r²SCAN run on tetragonal In₂GeSe (I4̄2d), temperature: 300, doping: 20 finished: ratio of the maximum n-type power factor along the best axis to the worst-axis power factor at the same carrier concentration and 300 K = 1.0, p-type Fermi surface complexity factor Nv*K* at 10²⁰ cm⁻³ and 300 K = 3.8, peak σS² along the most favourable axis relative to σS² along the least favourable axis at equal p-type doping (300 K) = 1.1
r²SCAN run on orthorhombic ZnSnN2 (Pna21), temperature: 300, doping: 20 finished: ratio of the maximum n-type power factor along the best axis to the worst-axis power factor at the same carrier concentration and 300 K = 1.1, p-type Fermi surface complexity factor Nv*K* at 10²⁰ cm⁻³ and 300 K = 1.7, peak σS² along the most favourable axis relative to σS² along the least favourable axis at equal p-type doping (300 K) = 1.1